Crystal	Symmetry	Method	Shear modulus G [GPa]	Young's modulus [GPa]	Poisson coefficient	Crystal density [g/cm³]	Hydrostatic bulk modulus [GPa]	Elastic anisotropy index Aᵁ
tetragonal Cr1 Pt1 Rh1 V1	I-4m2	r2SCAN	114	286	0.26	12	199	0.88
triclinic F3 Na2 O4 S1 V1	P-1	r²SCAN+U	24.9	64.5	0.30	3.03	51.9	1.2